First-principles data

Rh (space group Fm-3m, no. 225), slip by 1/2[1-10] on (110) by PBEsol on r2SCAN geometries (remark: not checked against measurements) => unstable stacking-fault energy, relaxed only along the normal 1228 mJ/m²
CuPd (space group Pm-3m, no. 221), slip by 1/2[11-1] on (112) by LDA on r2SCAN geometries (remark: not checked against measurements) => unstable stacking-fault energy, relaxed only along the normal 557 mJ/m², generalized stacking fault energy (GSFE) at the end of the slip path, relaxed only normal to the fault plane 214 mJ/m²
SiC (space group F-43m), slip by 1/2[1-10] on (111), in the shuffle set, with 10×10²⁰ free electrons per cm³ by PBEsol on r2SCAN geometries (remark: not checked against measurements) => unstable stacking-fault energy, relaxed only along the normal 3688 mJ/m²
Si (space group P6_3/mmc, no. 194), slip by [0001] on (10-10), glide plane in the 2.21 Å interlayer gap by DFT-r2SCAN (remark: not checked against measurements) => unstable stacking-fault energy, relaxed only along the normal 1454 mJ/m², normalized displacement at the GSFE curve maximum, with atoms relaxed only normal to the fault plane 0.23, τ_max (relaxed only along the normal) 16.37 GPa
NiAl (space group Pm-3m, no. 221), slip by [001] on (110), ε∥ = −2% (biaxial, in-plane, tension positive) by DFT-r2SCAN (remark: not checked against measurements) => unstable stacking-fault energy, relaxed only along the normal 1412 mJ/m², normalized displacement at the GSFE curve maximum, with atoms relaxed only normal to the fault plane 0.5, τ_max (relaxed only along the normal) 16.80 GPa
Ru (space group Fm-3m, no. 225), slip by 1/2[110] on (001) by DFT-r2SCAN (remark: not checked against measurements) => unstable stacking-fault energy, relaxed only along the normal 1290 mJ/m², normalized displacement at the GSFE curve maximum, with atoms relaxed only normal to the fault plane 0.5, τ_max (relaxed only along the normal) 16.58 GPa
InAs (space group P6_3mc, no. 186), slip by [0001] on (10-10), glide plane in the 2.49 Å interlayer gap by PBEsol on r2SCAN geometries (remark: not checked against measurements; the true top may lie between two points) => unstable stacking-fault energy, relaxed only along the normal 1070 mJ/m²
InP (space group P6_3mc, no. 186), slip by 1/3[-12-10] on (10-10), glide between the more closely spaced pair of atomic layers, 1.20 Å apart by DFT-r2SCAN (remark: not checked against measurements) => unstable stacking-fault energy, relaxed only along the normal 1640 mJ/m², normalized displacement at the GSFE curve maximum, with atoms relaxed only normal to the fault plane 0.5, τ_max (relaxed only along the normal) 18.49 GPa
GaSb (space group F-43m, no. 216), slip by 1/2[1-10] on (111), shuffle set, p = 10×10²⁰ cm⁻³ by LDA on r2SCAN geometries (remark: not checked against measurements) => unstable stacking-fault energy, relaxed only along the normal 905 mJ/m²
CdTe (space group F-43m), slip by 1/2[1-10] on (110) by PBEsol on r2SCAN geometries (remark: not checked against measurements) => unstable stacking-fault energy, relaxed only along the normal 549 mJ/m²
AlN (space group P6_3mc, no. 186), slip by 1/3[2-1-10] on (0001), slip between the widely spaced atomic planes (shuffle) by HSE06 on r2SCAN geometries (remark: not checked against measurements) => unstable stacking fault energy γ_usf with in-plane relaxation also allowed 2754 mJ/m²
TaC (space group Fm-3m, no. 225), slip by 1/2[1-10] on (110) by LDA on r2SCAN geometries (remark: not checked against measurements) => unstable stacking-fault energy, relaxed only along the normal 1855 mJ/m²